DFT results

We ran r2SCAN on YSc2Al in P4/mmm and found that its electrons per atom (filled shells, Y 4d) is 2.4, its band centre from the Fermi level (filled shells, Y 4d) is -1.40 eV, its electrons per atom (filled shells, Sc 3d) is 1.8, its band centre from the Fermi level (filled shells, Sc 3d) is -1.09 eV, its electrons per atom (filled shells, Al 3p) is 2.7 and its band centre from the Fermi level (filled shells, Al 3p) is -1.78 eV.
When Li2Pb3US6 in C2/m is calculated with r2SCAN, the electrons per atom (filled shells, S 3p) is 4.7 and the band centre from the valence band top (filled shells, S 3p) is -2.82 eV.
When C9H8N2O2S in P21 is calculated with r2SCAN+rVV10, the electrons per atom (filled shells, C 2p) is 2.6, the band centre from the valence band top (filled shells, C 2p) is -5.14 eV, the electrons per atom (filled shells, H 1s) is 0.7, the band centre from the valence band top (filled shells, H 1s) is -6.02 eV, the electrons per atom (filled shells, O 2p) is 4.3 and the band centre from the valence band top (filled shells, O 2p) is -5.77 eV.
We ran r2SCAN on AlTa2O6 in P42/mnm and found that its electrons per atom (filled shells, Al 3p) is 0.6, its band centre from the valence band top (filled shells, Al 3p) is -7.33 eV, its electrons per atom (filled shells, Ta 5d) is 2.5, its band centre from the valence band top (filled shells, Ta 5d) is -6.13 eV, its electrons per atom (filled shells, O 2p) is 5.0 and its band centre from the valence band top (filled shells, O 2p) is -5.75 eV.
We ran r2SCAN on DyRhGe2 in Immm and found that its electrons per atom (filled shells, Dy 5d) is 2.1, its band centre from the Fermi level (filled shells, Dy 5d) is -2.76 eV, its electrons per atom (filled shells, Rh 4d) is 8.4, its band centre from the Fermi level (filled shells, Rh 4d) is -2.95 eV, its electrons per atom (filled shells, Ge 4s) is 1.4 and its band centre from the Fermi level (filled shells, Ge 4s) is -8.90 eV.
We ran r2SCAN on SrZn(SO4)2 in R-3 and found that its electrons per atom (filled shells, Zn 3d) is 10, its band centre from the valence band top (filled shells, Zn 3d) is -3.64 eV, its electrons per atom (filled shells, S 3p) is 1.2, its band centre from the valence band top (filled shells, S 3p) is -6.07 eV, its electrons per atom (filled shells, O 2p) is 5.0 and its band centre from the valence band top (filled shells, O 2p) is -2.85 eV.
We ran r2SCAN+rVV10 on La3YBi2 in P-4m2 and found that its electrons per atom (filled shells, La 5d) is 2.2, its band centre from the Fermi level (filled shells, La 5d) is -1.57 eV, its electrons per atom (filled shells, La 4f) is 0.1, its band centre from the Fermi level (filled shells, La 4f) is -1.38 eV, its electrons per atom (filled shells, Y 4d) is 2.0 and its band centre from the Fermi level (filled shells, Y 4d) is -1.25 eV.
When CaSn2F6 in P-1 is calculated with r2SCAN+rVV10, the electrons per atom (filled shells, Sn 5s) is 1.6, the band centre from the valence band top (filled shells, Sn 5s) is -3.37 eV, the electrons per atom (filled shells, Sn 5p) is 1.0, the band centre from the valence band top (filled shells, Sn 5p) is -3.39 eV, the electrons per atom (filled shells, F 2p) is 5.7 and the band centre from the valence band top (filled shells, F 2p) is -4.07 eV.
When LaZnGa3 in I4mm is calculated with r2SCAN, the electrons per atom (filled shells, Ga 4s) is 1.1, the band centre from the Fermi level (filled shells, Ga 4s) is -6.65 eV, the electrons per atom (filled shells, Ga 4p) is 2.3 and the band centre from the Fermi level (filled shells, Ga 4p) is -3.43 eV.
When Li4MnPdO6 in C2 is calculated with r2SCAN+U, the electrons per atom (filled shells, Mn 3d) is 4.8, the band centre from the valence band top (filled shells, Mn 3d) is -3.92 eV, the electrons per atom (filled shells, Pd 4d) is 7.9, the band centre from the valence band top (filled shells, Pd 4d) is -3.72 eV, the electrons per atom (filled shells, O 2p) is 5.1 and the band centre from the valence band top (filled shells, O 2p) is -2.72 eV.
When Cs5PaF9 in Cmc21 is calculated with r2SCAN, the electrons per atom (filled shells, Cs 5p) is 5.9, the band centre from the valence band top (filled shells, Cs 5p) is -10.03 eV, the electrons per atom (filled shells, Pa 6d) is 1.2, the band centre from the valence band top (filled shells, Pa 6d) is -7.07 eV, the electrons per atom (filled shells, Pa 5f) is 1.6 and the band centre from the valence band top (filled shells, Pa 5f) is -2.43 eV.
When AlTa(PO4)2(SO4) in Cc is calculated with r2SCAN, the electrons per atom (filled shells, S 3p) is 1.2, the band centre from the valence band top (filled shells, S 3p) is -7.19 eV, the electrons per atom (filled shells, O 2p) is 5.0 and the band centre from the valence band top (filled shells, O 2p) is -3.31 eV.
We ran r2SCAN on Co2Ir in Immm and found that its electrons per atom (filled shells, Co 3d) is 7.7, its band centre from the Fermi level (filled shells, Co 3d) is -2.98 eV, its electrons per atom (filled shells, Ir 5d) is 8.1 and its band centre from the Fermi level (filled shells, Ir 5d) is -3.53 eV.
We ran r2SCAN+rVV10 on Rb4Sc3PaSe8 in R-3m and found that its electrons per atom (filled shells, Rb 4p) is 6.0, its band centre from the Fermi level (filled shells, Rb 4p) is -12.86 eV, its electrons per atom (filled shells, Sc 3d) is 1.6, its electrons per atom (filled shells, Pa 6d) is 2.5, its electrons per atom (filled shells, Pa 5f) is 1.9 and its band centre from the Fermi level (filled shells, Pa 5f) is -1.45 eV.
We ran r2SCAN+rVV10 on C18H28N2O2 in P-1 and found that its electrons per atom (filled shells, C 2p) is 2.9, its band centre from the valence band top (filled shells, C 2p) is -5.51 eV, its electrons per atom (filled shells, H 1s) is 0.7, its band centre from the valence band top (filled shells, H 1s) is -5.83 eV, its electrons per atom (filled shells, O 2p) is 4.7 and its band centre from the valence band top (filled shells, O 2p) is -5.07 eV.
When Mg2Rh4GaGe in P4/mmm is calculated with r2SCAN, the electrons per atom (filled shells, Rh 4d) is 8.6, the band centre from the Fermi level (filled shells, Rh 4d) is -2.66 eV, the electrons per atom (filled shells, Ga 4s) is 1.2, the band centre from the Fermi level (filled shells, Ga 4s) is -7.52 eV, the electrons per atom (filled shells, Ga 4p) is 2.4 and the band centre from the Fermi level (filled shells, Ga 4p) is -3.82 eV.
We ran r2SCAN+rVV10 on Rb3PbMg2Cl9 in P-3m1 and found that its electrons per atom (filled shells, Rb 4p) is 6.0, its band centre from the valence band top (filled shells, Rb 4p) is -9.26 eV, its electrons per atom (filled shells, Pb 6s) is 2.0, its band centre from the valence band top (filled shells, Pb 6s) is -5.47 eV, its electrons per atom (filled shells, Pb 6p) is 1.3 and its electrons per atom (filled shells, Cl 3p) is 5.7.
We ran r2SCAN+rVV10 on NbAsSe5 in P21/m and found that its electrons per atom (filled shells, Nb 4d) is 4.0, its band centre from the Fermi level (filled shells, Nb 4d) is -3.46 eV, its electrons per atom (filled shells, As 4s) is 1.9, its band centre from the Fermi level (filled shells, As 4s) is -10.38 eV, its electrons per atom (filled shells, As 4p) is 2.7 and its electrons per atom (filled shells, Se 4p) is 4.2.
When LaMnIrSi2 in I-4m2 is calculated with r2SCAN, the electrons per atom (filled shells, Ir 5d) is 8.1, the band centre from the Fermi level (filled shells, Ir 5d) is -3.40 eV, the electrons per atom (filled shells, Si 3p) is 3.0 and the band centre from the Fermi level (filled shells, Si 3p) is -3.63 eV.
We ran r2SCAN+rVV10 on La7PCl12 in R-3 and found that its electrons per atom (filled shells, La 5d) is 1.8, its band centre from the valence band top (filled shells, La 5d) is -3.38 eV, its electrons per atom (filled shells, La 4f) is 0.2, its band centre from the valence band top (filled shells, La 4f) is -3.33 eV, its electrons per atom (filled shells, P 3p) is 3.4 and its band centre from the valence band top (filled shells, P 3p) is -2.91 eV.
We ran r2SCAN on CaGa2O(BO3)2 in R32 and found that its electrons per atom (filled shells, O 2p) is 5.0 and its band centre from the valence band top (filled shells, O 2p) is -2.60 eV.
When α-GaGeTe is calculated with r2SCAN+rVV10, the electrons per atom (filled shells, Ga 4s) is 1.2, the band centre from the valence band top (filled shells, Ga 4s) is -7.33 eV, the electrons per atom (filled shells, Ga 4p) is 1.9, the electrons per atom (filled shells, Ge 4s) is 1.3, the band centre from the valence band top (filled shells, Ge 4s) is -9.28 eV and the electrons per atom (filled shells, Ge 4p) is 2.7.
When MnRhTeO6 in P-31c is calculated with r2SCAN+U, the electrons per atom (filled shells, Te 5p) is 1.2, the band centre from the Fermi level (filled shells, Te 5p) is -6.72 eV, the electrons per atom (filled shells, O 2p) is 5.0 and the band centre from the Fermi level (filled shells, O 2p) is -3.99 eV.
When BaRhZnGa2 in P4/mmm is calculated with r2SCAN, the electrons per atom (filled shells, Ga 4s) is 1.4, the band centre from the Fermi level (filled shells, Ga 4s) is -6.41 eV, the electrons per atom (filled shells, Ga 4p) is 2.3 and the band centre from the Fermi level (filled shells, Ga 4p) is -2.67 eV.